Simulation summary

[r2SCAN on r2SCAN+rVV10 geometries] bare (0001)-oriented ruthenium surface, surface Ru atom (bonded to 9 Ru, and to Ge of the adsorbate; level with the adsorbate-free surface's top heavy atom; one of 3 alike) beside reacted GeCl4 (split into ClGe (on Ru) and 3 × Cl (on Ru)), θ = 0.99 nm⁻² (remark: other products may be lower): Bader charge of Ru (ground state) = -0.10 e, Bader charge of Ru (with the core hole, counting its charge) = -0.39 e, range of the initial-state Ru 3d5/2 shifts over the like atoms (highest less lowest) = 0.07 eV